Task: estimate the SCAN result for a sheet of BiSbSe3.
Answer: ionization potential 5.9 eV